DFT results

InGa2N3 (Cmc21) by HSE => calculated least direct gap 2.19 eV, density 6.52 g/cm³, energy above competing phases 38 meV/atom